Ir(111), with a quarter layer of O in fcc hollows (2×2), surface Ir atom (bonded to 9 Ir, and to Br of the adsorbate; 1.2 Å below the adsorbate-free surface's top heavy atom; one of 2 alike) beside reacted HBr (split into Br (on Ir) and H (on O)), coverage 0.98 per nm² | r2SCAN ΔSCF on r2SCAN+rVV10 geometries (remark: other products may be lower) | binding energy of the Ir 4f7/2 photoemission line (zero at the Fermi level, calibrated using one measured line): 60.32 eV | binding energy offset of the iridium 4f7/2 photoemission peak from the substrate's own peak: -0.49 eV | initial-state contribution to the Ir 4f7/2 core-level shift relative to the substrate peak: -0.50 eV | screening component of the substrate-referenced iridium 4f7/2 binding-energy shift: 0.01 eV